bare AlN(10-10), surface Al atom (bonded to 3 N, and to C of the adsorbate; 0.2 Å above the adsorbate-free surface's top heavy atom) beside reacted SiHMe3 (split into C2H7Si (on Al and N) and CH3 (on Al)), coverage 1.08 per nm² | r2SCAN+rVV10 (remark: other products may be lower) | shortest Al–N bond length 1.90 Å | longest Al-N bond distance 1.98 Å | Al–C bond length to the adsorbate 1.98 Å